Calculated properties

## hexagonal GaN, Nb dopant on a Ga site (NbGa), charge +1, 1 unpaired electron
DFT-r2SCAN results
distance from Nb to N (the nearest N): 1.98 Å
stretching force constant between Nb and N (the nearest N): 13.4 eV/Å²
distance from Nb to N (the 2nd to 3rd nearest N): 2.01 Å
stretching force constant between Nb and N (the 2nd to 3rd nearest N): 11.3 eV/Å²
distance from Nb to N (the 4th nearest N): 2.05 Å
stretching force constant between Nb and N (the 4th nearest N): 10.5 eV/Å²